First-principles data

Crystal  Symmetry  Case  Theory  Remark  Result
Fm-3m PbS(100) on P-4m2 AlGaAs2(100) [zincblende (110)]  -  -  r²SCAN+rVV10 with HSE06 band edges  this method missed its lab check  conduction band step from AlGaAs<sub>2</sub> to PbS -1.78 eV
BaAlGeH  P3m1  at 600 K  DFT-r2SCAN  -  percentage contribution of four-phonon processes to the scattering of heat-carrying phonons 19
m-HfO<sub>2</sub>  -  oxygen–niobium defect pair (O<sub>i</sub>–Nb<sub>Hf</sub>)  DFT-r2SCAN  -  (+2/+3) defect level above the top of the valence band -0.19 eV
monoclinic In<sub>5</sub>Ga<sub>6</sub>  #12  -  DFT-r2SCAN  -  energy above the convex hull 75 meV per atom
Pb<sub>2</sub>ZrTiO<sub>6</sub>(110) (I4mm) [perovskite (100)] grown on ZrO<sub>2</sub>(001) (P4<sub>2</sub>/nmc)  -  -  r²SCAN+rVV10 with HSE06 band edges  this method missed its lab check  conduction band step from ZrO<sub>2</sub> to Pb<sub>2</sub>ZrTiO<sub>6</sub> -1.01 eV
Ti2MoIr  P4/mmm  193Ir Mössbauer spectrum  DFT-r2SCAN  -  quadrupole splitting (QS) at the Ir site 3.76 mm/s; main component V<sub>zz</sub> of the EFG tensor at Ir 24.4 ×10²¹ V/m²; quadrupole asymmetry parameter for iridium 0.00
Y(0001) on LiTaO3(11−20) (lithium niobate structure)  -  -  r²SCAN+rVV10 with HSE06 band edges  -  E<sub>c</sub> − E<sub>F</sub> at the interface 0.67 eV
Li4FeN2  P-1  -  DFT-r2SCAN  -  hole effective mass at 21° from [01−1] 4.0 m_0; hole effective mass at 16° from the normal to the bc plane 6.5 m_0; hole effective mass at 6° from [011] 21 m_0
cubic Ba<sub>2</sub>LuFeO<sub>6</sub>  #225  -  r²SCAN + spin-orbit coupling  -  orbital moment μ<sub>L</sub> of Fe with magnetisation parallel to [1 1 −1] -0.003 μB; orbital moment μ<sub>L</sub> of Fe with magnetisation parallel to [1 −1 0] -0.003 μB
chalcopyrite AgGaS2  I-42d  -  DFT-r2SCAN  -  m<sub>pol</sub> (holes) 0.96 m_0
PbS(100) (Fm-3m) grown on RbLaSe<sub>2</sub>(10-11) (R-3m)  -  -  r²SCAN+rVV10 with HSE06 band edges  this method missed its lab check  conduction band step from RbLaSe<sub>2</sub> to PbS -1.54 eV
Rb3AuPo  P63/m  -  r²SCAN+rVV10  -  main component V<sub>zz</sub> of the EFG tensor at Au -47.2 ×10²¹ V/m²; quadrupole asymmetry parameter for gold 0.00